First-principles data

DFT-PBEsol predicts that RbMnVCl6 in P312, #149 has a heat of formation of -1.40 eV per atom. DFT-r2SCAN gives the (110) surface of Sc2HfIn in P4/mmm, #123 (4.6 Å thick film) a γ_surf of 1.21 J/m2. evGW@r2SCAN gives Ba(Sr) in SrH2O2 in Pnma, #62 (on 1 of 8 sublattice sites) a computed largest gap near E_F of 7.298 eV and a computed ε(lowest unoccupied) − ε(highest occupied) of 7.298 eV. DFT-HSE06 gives Se(Pb) in tetragonal lead(II) titanate (on 1 of 6 sublattice sites) a computed ε(lowest unoccupied) − ε(highest occupied) of 1.816 eV. vdW-DF-C09 gives the (010) surface of YBiO4 in C2/c, #15 (16.6 Å thick film) (remark: doubtful: it includes the strain energy of another functional's geometry) a γ_surf of 1.70 J/m2. DFT-HSE06 predicts that a film with its surfaces parallel to the (10-10) planes of MgYAl (~9 Å thick, outermost Y replaced by Sc) has a near-Fermi-level density of states (DOS, window half-width ≈ 0.2 eV) of 0.856 states/eV per atom. TASK gives Mg2Cd3Se2Te3 in F222 a computed band gap E_g of 2.54 eV. LDA+U predicts that Au(Ta) in trirutile-type nickel tantalate (on 1 of 8 sublattice sites) has a net spin magnetisation per cell of 8 μB and a max. atomic spin moment m_s of 1.775 μB. DFT-r2SCAN predicts that Al(Ga) (site 1 of 2) in AgGa2Se4 in I-4, #82 (on 1 of 10 sublattice sites) (remark: doubtful: it relaxed to a cell whose proportions differ from the given one's by over 8%) has a ΔE_sub of -0.73 eV. DFT-PBEsol predicts that TiPtSi2 in Pmn2_1, #31 has a near-Fermi-level density of states (DOS, window half-width ≈ 0.4 eV) of 0.488 states/eV per atom. N12 gives neutral V(Te) (4-fold site) in CsLaCdTe3 in Cmcm, #63 (36-atom host supercell, chemical potentials taken from the elemental phases) an E_form of 2.41 eV. DFT-PBEsol predicts that the (001) surface of SrSnS2 in P2_1/m, #11 (11.8 Å thick film) has a γ_surf of 0.38 J/m2. DFT-r2SCAN gives the (001) surface of Au3InGaSb in P2_1/m, #11 (8.1 Å thick film) an average nearest-neighbour interatomic distance of 2.661 Å, a slab thickness between the outermost nuclei of 6.270 Å and a separation of the closest pair of atoms of 2.607 Å. DFT-HSE06 gives La5Ga2Sn in I4/mcm, #140 a near-Fermi-level density of states (DOS, window half-width ≈ 0.4 eV) of 0.766 states/eV per atom. DFT-HSE06 predicts that the (100) surface of ZrAu2Al2 in P4/nmm, #129 (6.1 Å thick film) (remark: doubtful: it includes the strain energy of another functional's geometry) has a γ_surf of 1.50 J/m2. N12 gives Co10Ni3Pt3 in Imm2, #44 (remark: doubtful: it includes the strain energy of another functional's geometry) a heat of formation of -0.02 eV per atom. DFT-r2SCAN predicts that the (001) surface of V2O3 (divanadium trioxide) in C2/m, #12 (12.9 Å thick film) has a WF of 3.45 eV. Measurements on V2O3 (R-3c) find a work function of 4.9 eV (average for clean surface). MS1 gives Zr3Pd4Sb4 in P1, #1 a near-Fermi-level density of states (DOS, window half-width ≈ 0.4 eV) of 0.326 states/eV per atom. BEEF-vdW gives a sheet of Zr2VSe6 in R-3 (2 layers) a net magnetic moment μ of 0.12 μ_B/atom. DFT-r2SCAN gives neutral V(Zn) in CaZnSn in F-43m, #216 (24 atoms per supercell) a mean radial shift ⟨Δr⟩ of the defect's first neighbours (negative if inward) of -0.110 Å and a maximum change in position of a host atom of 0.356 Å. DFT-r2SCAN gives the (11-20) surface of SrPtZn in P6_3/mmc, #194 (4.3 Å thick film) an average nearest-neighbour interatomic distance of 2.652 Å, a slab thickness between the outermost nuclei of 3.155 Å and a separation of the closest pair of atoms of 2.457 Å. DFT-PBEsol gives the (001) surface of Pb4SSe2Te in C2/m, #12 (7.1 Å thick film) (remark: doubtful: the cell's symmetry or starting geometry may have kept it from a lower structure) a valence band maximum below the vacuum level of 5.15 eV. DFT (LDA) gives Bi(Se) in CoSe (cobalt monoselenide) in R3m, #160 (on 1 of 15 sublattice sites) (remark: doubtful: it includes the strain energy of another functional's geometry) a ΔE_sub of 1.57 eV. DFT-HSE06 predicts that the (11-20) surface of rhombohedral LaNiO3 (5.4 Å thick film) has a net magnetic moment μ of 0.20 μ_B/atom.